the gas-phase reaction Cu(P(CH3)3)Cp → CuCp + P(CH3)3 was studied in a collision-limit estimate on CCSD(T)//PBE0-D3(BJ) with Lindemann falloff (remark: not checked against measurements), where its log10 of an upper bound on the rate constant in s⁻¹ at 300 °C, in 100 Pa of N2 equals -2.4.
Within a collision-limit estimate on CCSD(T)//PBE0-D3(BJ) with Lindemann falloff, the gas-phase reaction CFCOH → CFCO + H (remark: not checked against measurements) is found to have a log10 of an upper bound on the rate constant in s⁻¹ at 300 °C, in 100 Pa of N2 of -11.5.